Simulation summary

Task: estimate the r²SCAN+rVV10 shifted to the HSE06 gap result for C12H20CoN6O8S2 [C2/m].
Answer: long-wavelength refractive index 1.76, clamped-ion dielectric permittivity ε(∞) 3.11, n(589 nm) 1.82, Δn (long-wavelength limit) 0.563, Δn at 589 nm 0.652 and direct optical absorption onset E<sub>onset</sub> at 1 μm⁻¹ 3.62 eV